Simulation summary

ordered Nb0.5Ta1.5Ru (space group No. 38) | SevenNet-l3i5 (machine-learned potential) (remark: doubtful: the cell and its end members may not have kept one structure) | energy relative to the composition-weighted average of NbTa5 and NbRu5 in their Cmmm forms: -247.1 meV/atom
NbTa2Ru3 (space group Cmmm) | HSE06 (remark: doubtful: the cell and its end members may not have kept one structure) | energy relative to the composition-weighted average of NbTa5 and NbRu5 in their Cmmm forms: -321.4 meV/atom